First-principles data

1. amorphous InGaZnO4, Ga atom (bonded to 4 O; 3.91 Å from the defect) at an O vacancy (charge +2; the missing O was bonded to 2 Ga and 1 Zn; nearest metals Ga at 2.3 Å, Zn at 2.6 Å, Ga at 3.0 Å, Ga at 3.4 Å and Zn at 3.4 Å): HSE06 on r2SCAN geometries (remark: such values missed their lab check; a learned potential made the glass; the sign means little, as η is near 1) ⁷¹Ga C_Q 9.3 MHz